(10-10)-oriented CoIn8 surface (P-62m), 13.5 Å film by HSE → N(E) within ~0.2 eV of E_F 0.399 states/eV per atom
Cu8Al (I4/mmm) by HSE → N(E) within ~0.2 eV of E_F 0.246 states/eV per atom
BaInGe (P3m1), (11-20) surface, 11.4 Å film by LDA → N(E) within ~0.2 eV of E_F 0.528 states/eV per atom
(001)-oriented Hf2Pt3 surface (I4/mmm), 21.8 Å film by N12 → N(E) within ~0.2 eV of E_F 0.681 states/eV per atom